Computed values

crystal & space group & system & theory & remark & equilibrium activation energy of diffusion by Pd vacancies, from its most stable site (Pd-rich) [eV] & equilibrium activation energy of diffusion by Pd vacancies, from its most stable site (Si-rich) [eV] \\
\hline
dipalladium silicide (Pd2Si) & No. 189 & Mo solute, rich limits from the elemental reference phases or the onset of spontaneous vacancy formation, neglecting secondary compound phases & PBEsol on r²SCAN geometries & the same calculation in r2SCAN missed its lab check & 3.50 & 1.96 \\